{"compound": "Cd2MnSe3", "space_group": "P63mc", "system": "on the lattice of Cd2MnS3", "method": "DFT-LDA", "theoretical band gap [eV]": 0.00}
{"compound": "HgMgSe2", "space_group": "Pmc21", "system": "+3.6% biaxial strain in the (001) plane, other dimensions held", "method": "vdW-DF3-opt1", "theoretical band gap [eV]": 0.44}
{"compound": "rhombohedral KMg4Sb3", "space_group": "R-3m", "method": "WC", "theoretical band gap [eV]": 0.64}
{"compound": "TiNbPt6", "space_group": "P4/mmm", "system": "on the lattice of TiNbRu6", "method": "r2SCAN+SOC", "theoretical band gap [eV]": 0.00}
{"compound": "monoclinic NaO2Cl", "space_group": "C2/c", "system": "+1% uniaxial strain parallel to [001]", "method": "hybrid DFT (HSE06)", "theoretical band gap [eV]": 4.29}
{"compound": "monoclinic Sn2Si3", "space_group": "C2/m", "method": "HSE12s", "theoretical band gap [eV]": 0.69}
{"compound": "trigonal InAl2N3", "space_group": "P3m1", "system": "-1% uniaxial strain parallel to [0001]", "method": "DD-PBE0", "theoretical band gap [eV]": 2.55}
{"compound": "CsIF6", "space_group": "R-3", "system": "+2% biaxial strain in the (10-10) plane", "method": "GW (G0W0 from HSE06)", "theoretical band gap [eV]": 7.45}